We ran MACE-MPA-0 (machine-learned potential) on rhombohedral B₁₃C₂ [No. 166] ((101̄0) plane strained biaxially by -0.75%) and found that its volume is 7 Å³/atom.

We ran r2SCAN on trigonal ordered Ta₀.₅Nb₀.₅N [No. 156] and found that its density of states within about 0.2 eV of the Fermi level is 0.234 states/eV per atom and its mean Fermi velocity is 3.274 10⁵ m/s.

When a sheet of GeSe (+3% biaxial strain in its plane) is calculated with PBE (remark: without LO-TO splitting), the top optical phonon is 235 cm-1.

We ran LDA on a sheet of GeSb₂S₄ (remark: doubtful: the gap is so narrow that the bands may be crossed or inverted) and found that its calculated band gap is 0.0 eV.

We ran SevenNet-l3i5+D3(BJ) (machine-learned potential) on tetragonal ordered Sc₀.₈In₀.₂N [No. 139] and found that its bulk modulus is 203 GPa.

When Pt6STe5 [Cm] (+1.8% shear strain between [100] and [010]) is calculated with PBEsol, the mean distance to the nearest neighbour is 2.505 Å, the shortest distance from S to its first shell of neighbours is 2.342 Å and the longest distance from S to its first shell of neighbours is 2.345 Å.

We ran PBE on rhombohedral TmNi₆Te₆Se₂ [No. 148] and found that its volume is 21 Å³/atom.

When monoclinic Hg₆TeS₂Se₃ [No. 8] is calculated with PBE, the density is 7.281 g/cm³, the mean distance to the nearest neighbour is 2.571 Å, the lattice constant a is 23.04 Å, the lattice constant b is 4.281 Å, the lattice constant c is 7.550 Å and the β of the conventional cell is 91.04 °.

We ran r2SCAN on rhombohedral ordered Mg₀.₅Zn₀.₅Te [No. 166] and found that its volume is 25 Å³/atom.

We ran MACE-MPA-0 (machine-learned potential) on Fe2CoPt [P4mm] and found that its energy of formation is -0.1 eV/atom.

When hexagonal ordered W₀.₅Mo₀.₅SeTe [No. 187] ((0001) plane strained biaxially by -0.5%) is calculated with PBE+D3(BJ), the volume is 22 Å³/atom.

When rhombohedral In₂CO [No. 160] is calculated with SevenNet-l3i5 (machine-learned potential), the elastic constant C44 is 38.12 GPa.